[r²SCAN] Cl grain-boundary diffusion in fcc Rh along the Σ5 (210)[001] symmetric tilt boundary (remark: this method missed its lab check): energy difference between substitutional Cl and the most stable state of Cl there = 0.00 eV, energy of the Cl–vacancy pair on the Rh lattice sites above the Cl ground-state configuration there = 0.30 eV, relative energy of the Cl interstitial or interstitialcy, referenced to the most stable Cl state there = 0.58 eV